With r2SCAN on r2SCAN+rVV10 geometries, we obtain for a surface Ga atom (bonded to 3 O, and to O of the adsorbate; 1.2 Å below the adsorbate-free surface's top heavy atom) beside reacted MeOH (split into CH3O (on Ga) and H (on O)) on amorphous InGaZnO4 with 6.9 OH groups/nm² (surface coverage 0.86 nm⁻²) (remark: one small patch, and a learned potential made the glass; the surface is metastable, as it has a lower form; other products may be lower) a ground-state QTAIM charge of Ga of 1.90 e and a net Bader charge of the core-ionized gallium atom, core-hole charge included of 2.29 e. With CCSD(T)//ωB97X-D3(BJ), we obtain for the gas-phase dissociation VMe2 → VMe + CH3 (remark: not checked against measurements) a bond strength (BDE, 0 K) of 2.54 eV. With r2SCAN with a full core hole, we obtain for an O atom (neighbours Ga at 1.87 Å (which has 4 O), Ga at 1.88 Å (4 O), Zn at 2.10 Å (5 O)) in In-Ga-Zn oxide (amorphous, 2:2:1 metal atomic ratio) (quenched sample no. 2, free of defects, convolved with a 1 eV broadening function, energies calibrated on the observed peak of ZnO) (remark: such values missed their lab check; a learned potential made the glass) an oxygen K-edge XAS onset (0.25 Mb cross-section threshold) of 532.26 eV, an O K-edge XAS centroid (528–548 eV) of 538.57 eV, a 1st peak energy in O K-XANES (of 2 peaks) of 534.5 eV and an O K-edge XAS peak position (peak 2 of 2) of 538.4 eV. Calculations on dried amorphous SiO2 with strained, exposed Si sites, 1.4 free OH/nm² and adsorbed H2S (undissociated, 0.69 molecules/nm²) with r2SCAN+rVV10 (remark: this method missed its lab check; one small patch, and a learned potential made the glass; the surface is metastable, as it has a lower form) yield an adsorption energy E_ads (negative = exothermic) of -0.50 eV. With r2SCAN, we obtain for N_i at the Al3Sc(111)/Ti(0001) CSL interface (0.87 nm² of interface per solute atom, supercell with 1:4 surface cells, rotation angle 0°, in-plane strains in Ti of -1.6% and -1.6%) (remark: this method missed its lab check; an idealized interface, with no sites tried inside the Ti; a lower, rearranged form isn't counted; the conductor would break within itself first) a Rice-Wang embrittlement energy per solute atom, signed negative for embrittlers and positive for cohesion enhancers, solute ending up on the Al3Sc fracture surface of 1.01 eV and a change in interfacial work of separation ΔW_sep per area, solute on the Al3Sc side after fracture of 0.19 J/m2. With ωB97M-V/C-PCM//B3LYP-D4, we obtain for the aqueous oxidation of the Si-Si bond of SiH(OH)-Si on an edge of a ten-atom cage cut from silicon and capped with H, as on a (100) face (a cluster model of silicon) by peracetic acid (with 3 extra water molecules treated explicitly, 1 mol L⁻¹ etchant, oxidation via a multistep mechanism) (remark: this method missed its lab check; the change with temperature is unreliable; a lower path may exist) a log10 k (Eyring, per bond, k in s⁻¹, 80 °C, 1 M etchant) of -2.0. With harmonic transition-state theory on r2SCAN+rVV10//rev-vdW-DF2, we obtain for isomerization of the cyclic adsorbate cyclo[CCHCHCHCH]* to ring-opened CHCHCHCHC* on Ru(0001) (remark: the same calculation in rev-vdW-DF2 missed its lab check on barriers) a log₁₀ of the forward rate constant kf (s⁻¹) at 200 °C of 6.8, a log₁₀ of the forward rate constant kf (s⁻¹) at 300 °C of 7.9, a log₁₀ of the forward rate constant kf (s⁻¹) at 400 °C of 8.6 and a log10 of the reverse rate constant in s⁻¹ at 300 °C of -1.3. Calculations on the band of the umbrella of SiH3 bonded to Ge (one mode per cell) at the reacting site after the step SiH4(g) → SiH3* + H* (at neighbouring atoms of two dimers in one row (bare Ge and bare Ge)) on clean 2×1-reconstructed Si(001) surface (simulation cell of 2.4 nm²) with rev-vdW-DF2 (remark: not checked against measurements; the product may have lower forms) yield an out-of-plane IR intensity per cell of 140 km/mol.